{"formula": "hexagonal NbVCP", "sg": "P6̄m2", "xc": "r2SCAN", "electron occupation of the 4d subshell per niobium atom": 4.2, "electron occupation of the 3d subshell per vanadium atom": 3.9, "E_F-referenced center of mass of the occupied V 3d partial DOS [eV]": -3.08, "electron occupation of the 2p subshell per carbon atom": 3.3, "E_F-referenced center of mass of the occupied C 2p partial DOS [eV]": -4.66, "electron occupation of the 3p subshell per phosphorus atom": 3.6}
{"formula": "Y3Co2Ga", "sg": "P4/mmm", "xc": "r2SCAN", "electron occupation of the 4p subshell per gallium atom": 2.3, "E_F-referenced center of mass of the occupied Ga 4p partial DOS [eV]": -1.84}
{"formula": "monoclinic AgAsOS", "sg": "P2₁", "xc": "r2SCAN", "electron occupation of the 4d subshell per silver atom": 9.8, "occupied Ag 4d band center relative to the valence band maximum [eV]": -3.36, "electron occupation of the 4s subshell per arsenic atom": 1.5, "occupied As 4s band center relative to the valence band maximum [eV]": -8.93, "electron occupation of the 4p subshell per arsenic atom": 1.9, "occupied As 4p band center relative to the valence band maximum [eV]": -4.43}
{"formula": "monoclinic GaSnO₂Cl", "sg": "P2₁/m", "xc": "r²SCAN+rVV10", "electron occupation of the 4s subshell per gallium atom": 0.6, "occupied Ga 4s band center relative to the valence band maximum [eV]": -6.92, "electron occupation of the 4p subshell per gallium atom": 0.8, "occupied Ga 4p band center relative to the valence band maximum [eV]": -4.29, "electron occupation of the 5s subshell per tin atom": 1.6, "occupied Sn 5s band center relative to the valence band maximum [eV]": -3.90}
{"formula": "rhombohedral Y₂NiTe", "sg": "R3m", "xc": "r²SCAN+rVV10", "electron occupation of the 5p subshell per tellurium atom": 4.6, "E_F-referenced center of mass of the occupied Te 5p partial DOS [eV]": -3.53}
{"formula": "trigonal Fr₃LaSb₂O₆", "sg": "P3̄m1", "xc": "r2SCAN", "electron occupation of the 5p subshell per antimony atom": 1.8, "occupied Sb 5p band center relative to the valence band maximum [eV]": -2.79, "electron occupation of the 2p subshell per oxygen atom": 5.0, "occupied O 2p band center relative to the valence band maximum [eV]": -1.83}
{"formula": "orthorhombic LiLaCe₂N₄", "sg": "Cmcm", "xc": "r2SCAN", "electron occupation of the 5d subshell per lanthanum atom": 1.5, "occupied La 5d band center relative to the valence band maximum [eV]": -1.80, "electron occupation of the 4f subshell per lanthanum atom": 0.2, "occupied La 4f band center relative to the valence band maximum [eV]": -1.25, "electron occupation of the 5d subshell per cerium atom": 1.8, "occupied Ce 5d band center relative to the valence band maximum [eV]": -2.08}
{"formula": "γ-magnesium silver antimonide", "xc": "r2SCAN", "electron occupation of the 4d subshell per silver atom": 9.9, "occupied Ag 4d band center relative to the valence band maximum [eV]": -5.00, "electron occupation of the 5s subshell per antimony atom": 1.8, "occupied Sb 5s band center relative to the valence band maximum [eV]": -9.99, "electron occupation of the 5p subshell per antimony atom": 4.7, "occupied Sb 5p band center relative to the valence band maximum [eV]": -3.07}